When Li4Ti3O8 (C2/m) is calculated with r2SCANh, the E_f is -2.92 eV/atom. When Fe5Sn3 (Cmcm) is calculated with DFT (PBE), the E_f is 0.06 eV/atom. When rhombohedral Ba₂BiSbO₆ is calculated with hybrid DFT (HSE06), the E_f is -2.04 eV/atom. When Lu2PdZn (Fm-3m) is calculated with DFT (r2SCAN), the E_f is -0.65 eV/atom.